Simulation summary

[DFT (r2SCAN)] intermetallic ZrMnPt₆ (P4/mmm), elements: Mn and Pt: lowest Mn–Pt antisite pair formation energy = 1.40 eV